According to DFT (PBE), a neutral Li interstitial (Liᵢ) in monoclinic Pb₅S₄Se (C2/m) (30-atom cell, from the pure elements) (remark: doubtful: it includes the strain energy of another functional's geometry) has a defect formation enthalpy ΔH_f of 0.07 eV.
According to DFT (PBE), a neutral Pd vacancy (V_Pd) in tetragonal NiPdGe (P4/nmm) (24-atom cell, from the pure elements) has a defect formation enthalpy ΔH_f of 1.39 eV.